Ni3Zn4 in R-3m by r²SCAN => unscreened plasma energy of free electrons 5.88 eV, least unscreened plasma energy over polarisations 5.59 eV, lowest plasmon 13.66 eV, plasmonic quality −ε1/ε2 at 633 nm 0.59, sunlight absorbed by an opaque piece 34 %, daylight through a 10 nm film 37 %
Sc5PtAl4 in P4/mmm by r²SCAN => unscreened plasma energy of free electrons 3.28 eV, least unscreened plasma energy over polarisations 2.42 eV, lowest plasmon 14.15 eV, plasmonic quality −ε1/ε2 at 633 nm 0.09, sunlight absorbed by an opaque piece 43 %, daylight through a 10 nm film 20 %
TiTaSi2Sb2 in P4mm by r²SCAN => unscreened plasma energy of free electrons 3.14 eV, least unscreened plasma energy over polarisations 1.99 eV, lowest plasmon 18.70 eV, sunlight absorbed by an opaque piece 50 %, daylight through a 10 nm film 17 %, width of hyperbolic range 0.00 eV
NiZnGa4 in I4/mcm by r²SCAN => unscreened plasma energy of free electrons 5.91 eV, least unscreened plasma energy over polarisations 5.05 eV, lowest plasmon 14.65 eV, plasmonic quality −ε1/ε2 at 633 nm 0.22, sunlight absorbed by an opaque piece 30 %, daylight through a 10 nm film 12 %
Cu4Te2SeS in I-42m by r²SCAN => unscreened plasma energy of free electrons 4.49 eV, least unscreened plasma energy over polarisations 3.71 eV, lowest plasmon 2.54 eV, width of clear window above plasmon 0.02 eV, plasmonic quality −ε1/ε2 at 633 nm 3.6, sunlight absorbed by an opaque piece 29 %
Ca2ScPt4Al3 in P-4m2 by r²SCAN => unscreened plasma energy of free electrons 3.40 eV, least unscreened plasma energy over polarisations 2.01 eV, lowest plasmon 11.59 eV, plasmonic quality −ε1/ε2 at 633 nm 0.66, sunlight absorbed by an opaque piece 38 %, daylight through a 10 nm film 37 %
Hf2AlGe3 in Amm2 by r²SCAN => unscreened plasma energy of free electrons 3.83 eV, least unscreened plasma energy over polarisations 2.94 eV, lowest plasmon 18.22 eV, sunlight absorbed by an opaque piece 45 %, daylight through a 10 nm film 18 %, width of hyperbolic range 0.00 eV
SmAu3Al7 in R-3c by r²SCAN => unscreened plasma energy of free electrons 3.63 eV, least unscreened plasma energy over polarisations 2.35 eV, lowest plasmon 15.46 eV, sunlight absorbed by an opaque piece 43 %, daylight through a 10 nm film 15 %, width of hyperbolic range 0.00 eV
Mg3AuZn8 in R3m by r²SCAN => unscreened plasma energy of free electrons 5.49 eV, least unscreened plasma energy over polarisations 5.43 eV, lowest plasmon 12.16 eV, plasmonic quality −ε1/ε2 at 633 nm 0.61, sunlight absorbed by an opaque piece 25 %, daylight through a 10 nm film 10 %
LaAgIn2 in Cmcm by r²SCAN => unscreened plasma energy of free electrons 4.35 eV, least unscreened plasma energy over polarisations 2.75 eV, lowest plasmon 11.29 eV, plasmonic quality −ε1/ε2 at 633 nm 0.18, sunlight absorbed by an opaque piece 44 %, daylight through a 10 nm film 33 %
ordered Ba0.5Ca0.5Cu in Amm2 by r²SCAN => unscreened plasma energy of free electrons 3.49 eV, least unscreened plasma energy over polarisations 2.68 eV, lowest plasmon 6.68 eV, plasmonic quality −ε1/ε2 at 633 nm 0.91, sunlight absorbed by an opaque piece 40 %, daylight through a 10 nm film 46 %
NiCu4Zn3 in Immm by r²SCAN => unscreened plasma energy of free electrons 7.10 eV, least unscreened plasma energy over polarisations 5.98 eV, lowest plasmon 10.82 eV, plasmonic quality −ε1/ε2 at 633 nm 1.0, sunlight absorbed by an opaque piece 25 %, daylight through a 10 nm film 33 %
Zr2CrNi9 in P4/mmm by r²SCAN => unscreened plasma energy of free electrons 2.73 eV, least unscreened plasma energy over polarisations 2.18 eV, lowest plasmon 14.95 eV, sunlight absorbed by an opaque piece 39 %, daylight through a 10 nm film 11 %, width of hyperbolic range 0.00 eV
RuRhGaGe in F-43m by r²SCAN => unscreened plasma energy of free electrons 3.58 eV, lowest plasmon 19.89 eV, sunlight absorbed by an opaque piece 43 %, daylight through a 10 nm film 22 %, mean interband ε2 from 800 to 2500 nm 39
Pd2Pt9Sb in P4/mmm by r²SCAN => unscreened plasma energy of free electrons 3.76 eV, least unscreened plasma energy over polarisations 2.86 eV, plasmonic quality −ε1/ε2 at 633 nm 0.65, sunlight absorbed by an opaque piece 28 %, daylight through a 10 nm film 19 %, width of hyperbolic range 0.00 eV
Ti3RhC in Imma by r²SCAN => unscreened plasma energy of free electrons 3.36 eV, least unscreened plasma energy over polarisations 3.25 eV, lowest plasmon 11.65 eV, sunlight absorbed by an opaque piece 48 %, daylight through a 10 nm film 26 %, width of hyperbolic range 0.00 eV
ZrRh5Al4 in P4/mmm by r²SCAN => unscreened plasma energy of free electrons 4.48 eV, least unscreened plasma energy over polarisations 4.28 eV, lowest plasmon 20.01 eV, plasmonic quality −ε1/ε2 at 633 nm 0.13, sunlight absorbed by an opaque piece 44 %, daylight through a 10 nm film 29 %
Sc3Ge2S in Immm by r²SCAN => unscreened plasma energy of free electrons 3.73 eV, least unscreened plasma energy over polarisations 2.76 eV, lowest plasmon 17.47 eV, sunlight absorbed by an opaque piece 52 %, daylight through a 10 nm film 37 %, width of hyperbolic range 0.00 eV
Ta2Pt9Al in P4/mmm by r²SCAN => unscreened plasma energy of free electrons 2.39 eV, least unscreened plasma energy over polarisations 1.77 eV, sunlight absorbed by an opaque piece 44 %, daylight through a 10 nm film 13 %, width of hyperbolic range 0.00 eV, mean interband ε2 from 800 to 2500 nm 29
Y2RhAu in P4/mmm by r²SCAN => unscreened plasma energy of free electrons 6.06 eV, lowest plasmon 11.30 eV, plasmonic quality −ε1/ε2 at 633 nm 0.53, sunlight absorbed by an opaque piece 39 %, daylight through a 10 nm film 48 %, width of hyperbolic range 0.00 eV
MnGaGe in I4/mmm by r²SCAN => unscreened plasma energy of free electrons 5.18 eV, least unscreened plasma energy over polarisations 4.70 eV, lowest plasmon 16.45 eV, sunlight absorbed by an opaque piece 45 %, daylight through a 10 nm film 27 %, width of hyperbolic range 0.00 eV
PtGaSi in P4/nmm by r²SCAN => unscreened plasma energy of free electrons 6.61 eV, least unscreened plasma energy over polarisations 5.96 eV, lowest plasmon 17.46 eV, plasmonic quality −ε1/ε2 at 633 nm 0.82, sunlight absorbed by an opaque piece 33 %, daylight through a 10 nm film 44 %
LaGeI in P-3m1 by r2SCAN+rVV10 => unscreened plasma energy of free electrons 2.79 eV, least unscreened plasma energy over polarisations 0.40 eV, lowest plasmon 10.85 eV, sunlight absorbed by an opaque piece 57 %, daylight through a 10 nm film 54 %, width of hyperbolic range 0.13 eV
ScRu5Ga4 in P4/mmm by r²SCAN => unscreened plasma energy of free electrons 5.98 eV, least unscreened plasma energy over polarisations 4.91 eV, lowest plasmon 20.23 eV, sunlight absorbed by an opaque piece 39 %, daylight through a 10 nm film 40 %, width of hyperbolic range 0.00 eV